r2SCAN+rVV10 shifted to the HSE06 gap predicts that triclinic C19H12ClF3O3 (space group P-1) has a direct absorption edge (α = 1 μm⁻¹) of 2.92 eV, a calculated onset energy in excess of the band gap Eg of 0.06 eV, a direct absorption edge (α = 10 μm⁻¹) of 2.93 eV, an α at 589 nm (direct transitions only) of 0.00 per μm and a limiting efficiency of a 0.5-micrometre-thick solar cell based on the direct absorption spectrum of 5.5 %.
r2SCAN+rVV10 shifted to the HSE06 gap gives monoclinic C11H14N2O2 (space group C2/c) a direct absorption edge (α = 1 μm⁻¹) of 5.29 eV, a calculated onset energy in excess of the band gap Eg of 0.07 eV, a direct absorption edge (α = 10 μm⁻¹) of 5.34 eV, an α at 589 nm (direct transitions only) of 0.00 per μm and a limiting efficiency of a 0.5-micrometre-thick solar cell based on the direct absorption spectrum of 0.0 %.
r2SCAN shifted to the HSE06 gap predicts that orthorhombic Ca3Al2N4 (space group Pnnm) has a direct absorption edge (α = 1 μm⁻¹) of 3.46 eV, a calculated onset energy in excess of the band gap Eg of 0.60 eV, a direct absorption edge (α = 10 μm⁻¹) of 4.01 eV, an α at 589 nm (direct transitions only) of 0.00 per μm and a limiting efficiency of a 0.5-micrometre-thick solar cell based on the direct absorption spectrum of 1.9 %.
r2SCAN+U shifted to the HSE06 gap gives triclinic V(PO4)(OH) (space group P-1) a direct absorption edge (α = 1 μm⁻¹) of 2.81 eV, a calculated onset energy in excess of the band gap Eg of 0.18 eV, a direct absorption edge (α = 10 μm⁻¹) of 3.95 eV, an α at 589 nm (direct transitions only) of 0.00 per μm and a limiting efficiency of a 0.5-micrometre-thick solar cell based on the direct absorption spectrum of 6.1 %.
r2SCAN+rVV10 shifted to the HSE06 gap predicts that RbAgNpCl6 (space group P-31c) has a direct absorption edge (α = 1 μm⁻¹) of 2.92 eV, a calculated onset energy in excess of the band gap Eg of 0.05 eV, a direct absorption edge (α = 10 μm⁻¹) of 4.15 eV, an α at 589 nm (direct transitions only) of 0.00 per μm and a limiting efficiency of a 0.5-micrometre-thick solar cell based on the direct absorption spectrum of 4.4 %.
r2SCAN shifted to the HSE06 gap gives Lu3ScO6 (space group R-3) a direct absorption edge (α = 1 μm⁻¹) of 6.01 eV, a calculated onset energy in excess of the band gap Eg of 0.06 eV, a direct absorption edge (α = 10 μm⁻¹) of 6.67 eV, an α at 589 nm (direct transitions only) of 0.00 per μm and a limiting efficiency of a 0.5-micrometre-thick solar cell based on the direct absorption spectrum of 0.0 %.
r2SCAN+rVV10 shifted to the HSE06 gap predicts that Rb3As2Cl9 (space group P-3m1) has a direct absorption edge (α = 1 μm⁻¹) of 3.10 eV, a calculated onset energy in excess of the band gap Eg of 0.04 eV, a direct absorption edge (α = 10 μm⁻¹) of 3.41 eV, an α at 589 nm (direct transitions only) of 0.00 per μm and a limiting efficiency of a 0.5-micrometre-thick solar cell based on the direct absorption spectrum of 3.4 %.
r2SCAN+rVV10 shifted to the HSE06 gap predicts that B2F4 (space group P21/c) has a direct absorption edge (α = 1 μm⁻¹) of 6.67 eV, a calculated onset energy in excess of the band gap Eg of 0.15 eV, a direct absorption edge (α = 10 μm⁻¹) of 6.87 eV, an α at 589 nm (direct transitions only) of 0.00 per μm and a limiting efficiency of a 0.5-micrometre-thick solar cell based on the direct absorption spectrum of 0.0 %.